DFT results

| compound | space group | case | method | remark | net spin on the atom (in its Voronoi cell) [electrons] |
|---|---|---|---|---|---|
| diamond cubic Si | Fd-3m | Pt on Si's site, charge -1, spin 1/2, about C1 symmetry, nucleus: Si with 4 Si at 2.35 to 2.36 Å, 5.97 Å from the atom with the most spin, mean of 2 alike | r2SCAN on HSE06 geometries | not the lowest state that a search found; the ground state is unsure | 0.033 |
| monoclinic HfO2 | P21/c | La on Hf's site next to interstitial H, charge +1, spin 1/2, about C1 symmetry, nucleus: Hf with 7 O at 2.03 to 2.23 Å, 3.1 Å from the atom with the most spin | DD-PBE0 on HSE06 geometries | - | -0.004 |
| β-trisilicon tetranitride | - | Ti_{Si} defect, charge -2, spin 1, about Cs symmetry, nucleus: Si with 4 N at 1.65 to 1.77 Å, 2.82 Å from the atom with the most spin | PBEsol on HSE06 geometries | - | 0.036 |
| alpha-quartz SiO2 | P3221 | interstitial H next to interstitial H, charge -1, spin 1/2, about C2 symmetry, nucleus: Si with 2 H at 1.63 Å and 4 O at 1.68 to 1.73 Å, 1.63 Å from the atom with the most spin | r2SCAN on HSE06 geometries | this charge is never the stable one | 0.043 |